Compound, Space group, System, Theory, Result, experiment
TiW5Tc2, Pn-3m, -, r2SCAN, net magnetization 0.0 μ_B/atom, -
beryllium carbonate, I-4, -, r2SCAN, enthalpy of formation -2.0 eV atom⁻¹, BeCO3 (phase not stated): formation enthalpy -245 kcal/mol (298.15 K)
KScBr4, I41/a, -, r2SCAN, average volume per atom 36 A^3/atom, -
K4Cd2SnAs4, I-42m, -, r2SCAN, average volume per atom 30 A^3/atom, -
Na4LiF5, Immm, -, r2SCAN, volumetric mass density 2.84 g/cm³; energy above the lowest-energy combination of other phases 31 meV atom⁻¹; cohesive energy 3.99 eV atom⁻¹, -
europium telluride, F-43m, -, r2SCAN+rVV10, volumetric mass density 4.80 g/cm³; energy above the lowest-energy combination of other phases 426 meV atom⁻¹; cohesive energy 4.00 eV atom⁻¹, "EuTe (phase not stated): density 6.48 g/cm³ (298 K, cubic crystals)"
Rb2GeTe5, I4/mcm, -, r2SCAN+rVV10, compression modulus 20 GPa, -
GaTaF6, R-3, -, r2SCAN, enthalpy of formation -3.0 eV atom⁻¹, -
GaF3, R-3c, -, PBE, calculated direct band gap 4.69 eV, band gap 9.8 eV
Eu(OH)Br2, P21/m, "U: 5, valence: 3", "r2SCAN+U, with Eu³⁺ and U = 5 eV", energy position of the topmost occupied 4f state from r²SCAN+U -5.1 eV; position of the lowest unoccupied 4f level (r2SCAN+U) 0.4 eV, -
Ti3CoBe2Al3, P-62m, -, r2SCAN, volumetric mass density 4.10 g/cm³; energy above the lowest-energy combination of other phases 19 meV atom⁻¹; cohesive energy 4.53 eV atom⁻¹; N(EF) 0.34 per eV per atom, -
CaSb2O4, R-3m, -, HSE06, calculated direct band gap 3.27 eV, -
Li4Fe2Zr2O9, Pmma, -, r2SCAN+U, volumetric mass density 4.15 g/cm³; energy above the lowest-energy combination of other phases 20 meV atom⁻¹, -
Ba2La3As4, R-3m, compare: mixture, LDA, calculated LDA band gap 0.00 eV, -
RbCoO2, P4/nmm, -, r2SCAN+U+rVV10, net magnetization 0.0 μ_B/atom, -
Nd4O4Se3, Amm2, -, r2SCAN+rVV10, volumetric mass density 6.68 g/cm³; energy above the lowest-energy combination of other phases -22 meV atom⁻¹, density 6.76 g/cm³ (directly measured density)
Cs3LuCl6, I4/m, -, r2SCAN, volumetric mass density 3.46 g/cm³; energy above the lowest-energy combination of other phases 32 meV atom⁻¹; cohesive energy 3.86 eV atom⁻¹, -
Mg3TiH8, Pm-3m, -, r2SCAN, calculated bandgap energy 0.0 eV, -
NaBa2ZrN3, P4/nmm, spin-paired calculation, r2SCAN, volumetric mass density 5.40 g/cm³; cohesive energy 4.52 eV atom⁻¹, -
Rb5NaSe3, Amm2, -, DD-RSH-CAM with spin-orbit coupling, calculated bandgap energy 3.7 eV, -
AgNiOsO4, P2/m, -, r2SCAN+U, highest magnetic moment on any atom 1.62 Bohr magnetons; saturation magnetisation μ_0M_s 0.12 T; energy advantage of parallel spin alignment over the best alternative arrangement -83 meV per magnetic atom, -
LuOCl, R-3m, -, r2SCAN, volumetric mass density 6.65 g/cm³; energy above the lowest-energy combination of other phases -94 meV atom⁻¹; cohesive energy 6.21 eV atom⁻¹, -
Sc2Ni3GeSi4, Ibam, -, r2SCAN, compression modulus 147 GPa, -
TlSrPbTaO6, P21, -, r2SCAN, average volume per atom 14 A^3/atom, -